Compound & Case & Theory & Remark & Quadrupole coupling C_Q of ¹¹⁵In [MHz] \\
\hline
InGaZnO4 (amorphous, low density, 5.24 g/cm³) & In atom (bonded to 5 O; 3.47 Å from the defect) at interstitial H (charge -1; as a hydroxyl; nearest metals Zn at 2.7 Å, In at 2.7 Å, Ga at 3.0 Å, Ga at 3.1 Å and In at 3.2 Å) & LAK on r²SCAN geometries & such values missed their lab check, which had only other elements; a learned potential made the glass; metals trap two of the electrons, and in HSE06 such forms are almost never as stable as charge +1; includes a lasting rearrangement of the glass & 212 \\